Computed values

MoF6(ads) on bare monoclinic-phase HfO2(-111), molecularly adsorbed at 0.76 per nm² | r²SCAN+rVV10 (remark: at best metastable, as a reacted form is lower in r2SCAN+rVV10) | shortest bond from adsorbate F to surface Hf: 2.11 Å | shortest bond from adsorbate Mo to surface O: 1.84 Å | largest change in Mo-F bond length on adsorption: 0.280 Å
InGaZnO4 (P2/m), N on O's site next to interstitial H, with its cations ordered, in its lowest form at each charge | r2SCAN meta-GGA (remark: not checked against measurements) | lowest principal value of the elastic dipole (positive if it expands the crystal) (charge 0): 3.4 eV | middle principal value of the elastic dipole (positive if it expands the crystal) (charge 0): 3.9 eV | highest principal value of the elastic dipole (positive if it expands the crystal) (charge 0): 6.7 eV
amorphous In-Ga-Zn oxide (In:Ga:Zn = 1:1:4), Zn atom (bonded to 4 O; 3.56 Å from the defect) at an O vacancy holding two H (charge 0; as two H on metals; the missing O was bonded to 4 Zn; nearest metals Zn at 1.9 Å, Zn at 2.0 Å, Zn at 2.1 Å, Zn at 2.1 Å and Zn at 3.7 Å) | r2SCAN meta-GGA (remark: not checked against measurements; a learned potential made the glass; includes a lasting rearrangement of the glass; with the core hole its sign may differ) | initial-state Zn 1s binding-energy shift (relative to its element's mean in the defect-free film): 0.01 eV | initial-state Zn 1s binding-energy shift (relative to the same atom without the defect): 0.22 eV
In-Ga-Zn oxide (amorphous, 1:1:2 metal atomic ratio), O atom (bonded to 1 In, 1 Ga and 2 Zn; 3.69 Å from the defect) at interstitial H (charge +1; as a hydroxyl; nearest metals Ga at 2.3 Å, Zn at 2.4 Å, Zn at 2.5 Å, Zn at 2.6 Å and In at 3.1 Å) | HSE06 on r²SCAN geometries (remark: such values missed their lab check; a learned potential made the glass) | quadrupole coupling C_Q of ¹⁷O: 4.10 MHz
α-cristobalite SiO2(101) with 4.9 single silanols per nm², band of the skeletal bend at CH bonded to two C and Ru (mixed with the bend of CH bonded to two C and Ru; skeletal bend at Ru bonded to five C and two O; the higher in wavenumber of 2 such; one mode per cell) at the reacting site after the step O-H* + RuCp2 → O-Ru(C5H5)* + CpH, 1.6 nm² cell | rev-vdW-DF2 (remark: such values missed their lab check in r2SCAN+rVV10; the product may have lower forms) | harmonic wavenumber: 799 cm-1
ordered PbZr0.5Ti0.5O3 (R3m, rhombohedral), Al interstitial | HSE06 hybrid DFT (remark: not converged with the cell's size; a lower state may be missing; a charge may not be stable; the host's gap is unsure; this method missed its lab check) | transition level above valence band (+2/+1): 3.37 eV | transition level below conduction band (+2/+1): 0.55 eV
hydroxylated α-Al2O3(0001) with a bridging OH density of 15.3 nm⁻², band of the O-C stretch of CH3 bonded to O (the lower in wavenumber of 2 such; 2 modes per cell) at the reacting site after the step O-H* + Hf(OMe)4 → O-Hf(OMe)3* + MeOH, cell area 1.4 nm² | DFT (PBEsol) (remark: the product may have lower forms) | mean length of the stretching bonds: 1.402 Å
Ca/Ta co-doped zinc-blende AlN (4.17% Ca and 2.08% Ta, as fractions of cation sites), zero external stress, random alloy modelled by one Al45Ca2TaN48 SQS | r²SCAN+rVV10 | effective coordination number of Al: 4.0 | mean bond length of Al: 1.895 Å | effective coordination number of Ta: 4.0 | mean bond length of Ta: 1.940 Å | effective coordination number of Ca: 4.0 | mean bond length of Ca: 2.208 Å
clean Mo(110), reaction MoO2Cl2 → MoOCl2* + O* at a full inhibitor layer of trichloro(propyl)silane (bound by Si(nPr)Cl3 → SiC3H7* + 3 Cl*; 2.0 per nm²), at a gas pressure of 10 Pa, in a 1.54 nm² simulation cell | transition-state theory on optB88-vdW//r²SCAN+rVV10 (remark: not checked against measurements; its electronic state is in doubt; the inhibitors move aside, over an unknown barrier; with estimated vibrations) | log10 of the reverse rate constant in s⁻¹ (400 °C): 11.6 | log10 of the forward rate per site in s⁻¹, ignoring the reverse reaction (400 °C): 4.2
gas-phase dissociative ionization e⁻ + AsH2(NHtBu) → AsH(NHtBu) + H⁺ + 2 e⁻ | B2GP-PLYP-D3(BJ)//ωB97X-D3(BJ) (remark: not checked against measurements) | thermochemical threshold energy at 0 K: 16.33 eV
clean Cu(111), reaction ethanedithiol → HS* + C2H4* + HS* (in which further bonds part too; ethanedithiol = 1,2-ethanedithiol), at a gas pressure of 10 Pa, in a 0.88 nm² simulation cell | transition-state theory on rev-vdW-DF2//r²SCAN+rVV10 (remark: this method missed its lab check on sticking probabilities; with estimated vibrations) | log10 of the rate constant of the reaction from the adsorbed state in s⁻¹ (250 °C): 8.2
dissociation of adsorbed Mo(NH)F into adsorbed MoNF and H on Mo/N-terminated β-Mo2N(001) | optB88-vdW//rev-vdW-DF2 (remark: this method puts whole depositions too far uphill) | reaction energy (each species adsorbed separately): 0.19 eV